First-principles data

harmonic transition-state theory on rev-vdW-DF2 run on reaction Ni(iPr-amd)2* → Ni(iPr-amd)* + iPr-amd* on Al/Ni-terminated NiAl(110) precovered with 0.6 iPr-amd per nm², 1.64 nm² cell, iPr-amd: N,N'-diisopropylacetamidinate (remark: this method missed its lab check on clean surfaces' barriers; the layer rearranges into a higher form than its reference, and a lower one may exist; the barrier may be far too high, as the path may not begin at the reactant's lowest pose; the barrier may be far too high, as the top wasn't joined to the reactant; no saddle, as the path falls straight to the products; may be too fast, as any rise to the separated fragments isn't counted) finished: log10 of the forward rate coefficient in s⁻¹ at 200 °C = 2.7, log10 of the forward rate coefficient in s⁻¹ at 300 °C = 4.3, log10 of the forward rate coefficient in s⁻¹ at 400 °C = 5.5
r²SCAN-D4/SMD//B3LYP-D4 run on oxidation of the Ge–Te bond in the GeTe cluster model GeH₂(OH)-TeGeH₃ by H₂O₂ in aqueous solution, 3 further explicit waters, etchant at 1 mol/L, a second alternative to the lowest path found, multistep oxidation (remark: this method missed its lab check) finished: Gibbs free energy barrier at 25 °C (largest rise from the reactants or any preceding minimum) = 72.1 kJ/mol
LAK + Landauer transport run on Sn at the Σ9 (221)[11̄0] symmetric tilt grain boundary in fcc Rh, substituting for Rh, 2.31 solute atoms per nm² (remark: the same calculation in r2SCAN missed its lab check on pure metals' clean boundaries; may not be converged) finished: ΔγGB (specific resistance change from the clean GB) = 0.114 fΩ m², resistance–area product (RA) = 0.510 fΩ m², 1 − T̄ (T̄ = mean electron transmission probability) = 53.7 %, G/A (Landauer) = 1.053 ×10¹⁵ S/m²
PBEsol at r²SCAN's lattice run on tetragonal HfSiO₄ (hafnium(IV) silicate) (I4₁/amd), silicon antisite on the hafnium site neighboring a silicon antisite on the hafnium site, charge +2, C1 symmetry (remark: further local modes may be missing) finished: d_avg(Si–O) for the second of two defect Si atoms (2 O neighbors) = 1.609 Å, average Si–O bond length over 3 bonds to one of the two Si atoms in the defect = 1.627 Å
ωB97M-V/C-PCM//B3LYP-D4 run on reaction in water of the OH⁻ anion with the silicon nitride model compound Si(NH₂)₂(OH)-NHSiH₃ to break the Si–N bond, 4 further explicit waters, etchant at 1 mol/L, associative path (remark: this method missed its lab check; ωB97M-V's Si-N barriers are far below those from measured etch rates) finished: Gibbs free energy barrier at 25 °C (largest rise from the reactants or any preceding minimum) = 59.6 kJ/mol, per-bond log10 TST rate (rate in s⁻¹) for 1 M etchant at T = 25 °C = 2.3
HSE06 ΔSCF on r²SCAN geometries run on In-Ga-Zn oxide (amorphous, 4:1:1 metal atomic ratio), O atom (neighbours Zn at 2.02 Å (which has 4 O), In at 2.08 Å (5 O), In at 2.09 Å (6 O); 2.38 Å from the defect) at interstitial H (charge -1; as H on metal; nearest metals In at 1.8 Å, Zn at 2.0 Å, In at 2.6 Å, Ga at 3.0 Å and Ga at 3.2 Å) (remark: not checked against measurements; a learned potential made the glass; usually not the lowest form at this charge; without the cell's charged background, about 0.2 eV higher per unit of positive charge) finished: O 1s core-level binding energy shift relative to the O average in the defect-free film = -0.78 eV
hybrid DFT (HSE06) run on silicon vacancy close to the interface between an Al₂O₃ overlayer and 4H-SiC(0001), 4.0 Å into the 4H-SiC from interface 2, the C face, (000-1), of 4H-SiC against Al2O3, at a site bonded to 4 C, Fermi level at the VBM of 4H-SiC, against Si (remark: one site in one model; involves a charge that breaks a bond of the interface's own; a broken-symmetry spin state; not checked against measurements) finished: formation energy of the defect with charge q = -1 = 8.90 eV
r²SCAN-D4//ωB97X-D3(BJ) run on gaseous CoCp(NCMe), name: (acetonitrile)(cyclopentadienyl)cobalt (remark: not checked against measurements) finished: anion vertical electron detachment energy (VEDE) = 1.04 eV
r²SCAN on HSE06 geometries run on monoclinic hafnium(IV) oxide (P2₁/c), indium on the hafnium site neighboring hydrogen at an interstitial site, charge -1, spin 1/2, about C1 symmetry (remark: this charge is never the stable one) finished: integrated spin density summed over all H sites = 0.01 electrons, integrated spin density summed over all Hf sites = 0.64 electrons, integrated spin density summed over all In sites = 0.00 electrons, integrated spin density summed over all O sites = 0.35 electrons
RPBE on r²SCAN geometries run on hexagonal Ta₂AlC (P6₃/mmc), migration of the indium interstitial (remark: not checked against measurements; may be too low, as another hop didn't converge) finished: in-plane migration barrier, (001) plane = 0.15 eV, upper limit on the migration energy for diffusion in all three dimensions = 8.57 eV, formation energy of the highest transition state for In migration, referenced to bulk In = 3.11 eV
r²SCAN ΔSCF run on amorphous Ga2O3, Ga atom (with a share of the trapped electrons; neighbours O at 1.88, 1.96 and 2.01 Å; nearest metal Ga at 2.50 Å; 3.27 Å from the defect) at interstitial H (charge -1; as a hydroxyl; nearest metals Ga at 2.4 Å, Ga at 2.4 Å, Ga at 2.5 Å, Ga at 3.0 Å and Ga at 3.2 Å) (remark: not checked against measurements; a learned potential made the glass; metals trap two of the electrons; without the cell's charged background, about 0.2 eV higher per unit of positive charge) finished: Ga 2p core-level binding energy shift relative to the Ga average in the defect-free film = -0.71 eV
hybrid DFT (HSE06) run on α-quartz silicon(IV) oxide (P3₂21), aluminum on the silicon site neighboring germanium on the silicon site, net spin 2 μB at charge +1 and 1 μB at charge 0, in a metastable form at charge +1 (remark: the pair isn't bound at some charges; such values missed their lab check) finished: effective mode energy in charge state +1, one-dimensional +1/0 configuration coordinate = 28 meV, ΔE_rel at q = 0, initial geometry q = +1 = 1.00 eV, Huang–Rhys factor S for relaxation in charge state 0 from the geometry of charge state +1 = 21, effective mode energy in charge state 0, one-dimensional +1/0 configuration coordinate = 36 meV, emission FWHM at 0 K for electron capture in charge state +1 = 0.57 eV
hybrid DFT (HSE06) run on w-aluminium nitride, nickel on the aluminum site, charge -2, spin 1/2, about Cs symmetry, nucleus: N with 3 Al at 1.82 Å and 1 Ni at 2.06 Å, 2.06 Å from the atom with the most spin finished: ¹⁴N isotropic hyperfine coupling constant = 4.83 MHz, axial part b of the ¹⁴N hyperfine interaction (A∥ = a_iso + 2b) = 1.11 MHz, e²Qq/h (¹⁴N) = 0.39 MHz, ηQ = 0.08, Voronoi spin population of the atom = 0.008 electrons, site-projected net spin of s character (PAW sphere) = 0.001 electrons
HISS run on an O vacancy holding one H in amorphous SnO2, 12 sampled sites that can trap electrons, Fermi level at the conduction band minimum (remark: a learned potential made the glass; not checked against measurements) finished: percentage of sites whose stable charge state is +1 = 100 %
r²SCAN ΔSCF run on In-Ga-Zn oxide (amorphous, 10:1:1 metal atomic ratio), O atom (of those within 4 Å) whose 1s level changes most at an O vacancy (charge 0) (remark: not checked against measurements; a learned potential made the glass; some sites may ionize in a larger cell; some sites aren't minima in HSE06; some sites include a lasting rearrangement of the glass) finished: O 1s core-level shift (CLS) averaged over the 8 sites with 4 In as bonded neighbours and referenced to the mean O binding energy in the defect-free film = -0.02 eV
hybrid DFT (HSE06) run on elemental silicon-I, gold on a lattice site neighboring antimony on a lattice site, in its lowest form at each charge (remark: the spin is unsure) finished: V_rel (q = 0) = 14.1 Å³, minimum dE_f/dε over defect orientations for biaxial tensile strain in the (001) plane, charge state 0 = -232 meV/%, (dE_f/dε_∥)_max over orientations, (001) biaxial strain, tension positive, q = 0 = -47 meV/%, lowest slope of formation energy vs. tensile strain among defect orientations, uniaxial stress along [110], charge 0 = -128 meV/%, strain sensitivity of the defect formation energy under [110] uniaxial tensile stress, signed maximum over orientations (q = 0) = 19 meV/%
DFT (r2SCAN) run on hexagonal NbB₂ (niobium diboride) (P6/mmm), migration of the iridium interstitial (remark: not checked against measurements; the ideal crystal is unstable in this method) finished: in-plane migration barrier, (001) plane = 4.36 eV, upper limit on the migration energy for diffusion in all three dimensions = 4.65 eV, formation energy of the highest transition state for Ir migration, referenced to bulk Ir = 10.66 eV, relative energy of the true interstitial configuration, referenced to the most stable configuration with the atom on a host site = 4.25 eV, Em for the direct interstitial mechanism, solute never residing on a host site = 0.18 eV
r²SCAN ΔSCF on r²SCAN+rVV10 geometries run on Si0.5Ge0.5(100)-(2×1), with one H on each dimer atom, C atom (in C2H6Ga; bonded to 3 H and Ga; one of 2 alike) of the adsorbed product of the step Si-H* + GaMe3 → Si-GaMe2* + CH4, coverage 0.82 per nm² (remark: its lab check passed, but had no case like this; one random arrangement of the alloy; the product may have lower forms) finished: EB(C 1s) (adsorbate-free surface E_vac = 0, calibrated to one experimental line) = 288.54 eV
HSE06-D3(BJ)//r²SCAN+rVV10 run on InF3(01-12), reaction In(DME)* + 3 F* → In vacancy + InF3(DME)(g) (DME = 1,2-dimethoxyethane) at a top In atom (originally bonded to 6 F), 1.17 nm² cell (remark: not checked against measurements) finished: energy to desorb the etch product = 4.42 eV
PBEsol on r²SCAN geometries run on NbSi2 (P6222), Ag on Nb's site (remark: not checked against measurements) finished: dissolution energy of Ag with elemental bulk Ag and Nb as reference states = 3.64 eV
ωB97M-V/SMD//B3LYP-D4 run on transformation of ZrF₃(OSi(OH)₃) into ZrF₃(OOH) and Si(OH)₄ by reaction with H₂O₂ under aqueous conditions, undissociated molecules at 1 mol/L in pure water, no explicit solvent (remark: checked against only a few measurements) finished: ΔG at 25 °C = 1.5 kJ/mol, reaction electronic energy = 10.5 kJ/mol
r²SCAN molecular dynamics run on rearranged amorphous InGaZnO₄ with OH, recoil ejection of Ga from the surface, kick along the outward normal to the Ga atom, which has 4 Ga-O bonds to the surface and lies 1.74 Å below the highest atom, 1.16 nm² cell at 0 K, one trajectory after a recoil of 16.41 eV (remark: a learned potential made the glass) finished: instantaneous restoring force experienced by Ga at time 70.52 fs = 2.40 eV/Å, instantaneous restoring force experienced by Ga at time 87.02 fs = 2.02 eV/Å, instantaneous restoring force experienced by Ga at time 105.02 fs = 1.46 eV/Å, instantaneous restoring force experienced by Ga at time 124.52 fs = 0.84 eV/Å, instantaneous restoring force experienced by Ga at time 148.52 fs = 0.33 eV/Å
RPBE//r²SCAN+rVV10 run on otherwise clean InAs(110), reaction PH2* → PH* + H* (decomposition of an adsorbed fragment; the group's H moves to a surface As atom that is three or more bonds from its site) at two bonded surface atoms (In-PH2 and As-H), 1.57 nm² cell (remark: r2SCAN+rVV10 missed its lab check on barriers; the surface rearranged as it relaxed) finished: reaction barrier = 1.53 eV, barrier for the reverse reaction = 0.36 eV
DD-PBE0 on HSE06 geometries run on alpha-Al2O3 (R-3c), interstitial Ta, charge -1, spin 1, about C1 symmetry, nucleus: O with 4 Al at 1.83 to 1.98 Å, 3.28 Å from the atom with the most spin (remark: this charge is never the stable one; the ground state is unsure) finished: ¹⁷O Fermi contact term = -9.72 MHz, anisotropic ¹⁷O hyperfine coupling constant b (A∥ = a + 2b) = -1.51 MHz, quadrupolar coupling constant χ of oxygen-17 = 2.16 MHz, Voronoi spin population of the atom = 0.025 electrons
DD-r²SCAN + one-dimensional multiphonon theory with HSE06 coupling run on baddeleyite (zirconium(IV) oxide), palladium on the zirconium site, net spin 0 μB at charge -2 and 1 μB at charge -3 (remark: from an extrapolated curve; other routes probably dominate; such values missed their lab check badly, and real capture can be far faster) finished: electron capture cross section by direct multiphonon emission at room temperature for the defect in charge state -2 = 4.4e-21 cm²
r²SCAN molecular dynamics run on AlF₃ (aluminium trifluoride), recoil event initiated on the fluorine sublattice, α-AlF3 structure, bonded to 2 Al, 176-atom cell at 0 K, kicked along [0.7 0.3 -1 0.95], 28° from pointing at a bonded neighbour, on a line that passes 0.8 Å from the F atom 5.0 Å ahead (remark: not checked against measurements) finished: stored energy E_stored of the relaxed displacement damage from a primary knock-on atom of 42.8 eV = 5.55 eV
DFT (r2SCAN) run on amorphous Ga-Zn mixed oxide with a molar Ga-to-Zn ratio of 1:2, O atom (bonded to 3 Zn; 3.16 Å from the defect) at an O vacancy (charge 0; the missing O was bonded to 1 Ga and 3 Zn; nearest metals Zn at 1.5 Å, Ga at 1.7 Å, Zn at 2.2 Å, Zn at 2.2 Å and Zn at 3.3 Å) (remark: not checked against measurements; a learned potential made the glass; with the core hole its sign may differ) finished: initial-state O 1s core-level shift (CLS) from the mean O binding energy in the defect-free film = -0.66 eV, change in the atom's initial-state O 1s binding energy on introducing the defect = -0.16 eV
r²SCAN molecular dynamics run on bare Mo(110), one impact of a neutral 50 eV Ar atom, incident along the normal, on a line that passes 1.56 Å from Mo at the top and 1.68 Å from Mo at the top, slab at 0 K, depths below the host's highest atom, negative above it (remark: one trajectory, not a mean) finished: PE gain (t = 27.9 fs) = 21.35 eV, PE gain (t = 34.2 fs) = 21.27 eV, PE gain (t = 38.5 fs) = 29.26 eV, PE gain (t = 48.8 fs) = 14.07 eV, PE gain (t = 75.6 fs) = 22.62 eV, PE gain (t = 111.1 fs) = 30.44 eV
rev-vdW-DF2 run on (111) face of bare palladium, ordered monolayer of the amine C12H27N (R-NH2 → RNH2*, R = dodecyl), 5.09 molecules per nm², 1 per cell (remark: this kind of calculation missed its lab check; r2SCAN+rVV10's magnetism here may be an artefact; such tilts were far too large) finished: θ_tilt of the chains (vs surface normal) = 32 °
DFT (r2SCAN) run on amorphous In-Ga oxide (In:Ga = 2:1), Ga atom (with a share of the trapped electrons; neighbours O at 1.88, 1.91 and 1.92 Å; nearest metal In at 2.65 Å; 3.42 Å from the defect) at interstitial H (charge -1; as a hydroxyl; nearest metals In at 2.4 Å, Ga at 2.4 Å, In at 2.6 Å, In at 2.6 Å and In at 3.1 Å) (remark: a learned potential made the glass; metals trap two of the electrons, and in HSE06 such forms are almost never as stable as charge +1; includes a lasting rearrangement of the glass) finished: excess s-electron population in the atomic sphere over that of the same atom in the absence of the defect = 0.15
PBE0-D3(BJ)//ωB97X-D3(BJ) run on gas-phase ion-pair formation e⁻ + Ru(acac)2(cod) → Ru(acac)2⁻ + cod⁺ + e⁻, acac: acetylacetonato, cod: 1,5-cyclooctadiene (remark: not checked against measurements) finished: reaction threshold energy from thermochemistry at 0 K = 9.47 eV
PW6B95-D3(BJ)//ωB97X-D3(BJ) run on reactant complex of the gas-phase abstraction Rh(EtCp)(CO)2 + Cl → Rh(cyclo[C(CHCH3)CHCHCHCH])(CO)2 + HCl, doublet (remark: not checked against measurements) finished: relative enthalpy at 298 K (vs. separated reactants) = -152.8 kJ/mol